Calculated properties

Formula, Symmetry, Functional, Formation enthalpy [eV/atom]
Ti-Ni-Sn compound TiNi₉Sn₂, P4/mmm, r2SCAN, -0.24